DFT results

crystal	symmetry	system	method	theoretical band gap [eV]
orthorhombic NbZr2C	Cmcm, No. 63	(010) plane strained biaxially by +1%	LDA	0.00
CaAg2Se2	P-3m1	on the lattice of SrAg2Se2	HSE12s	1.50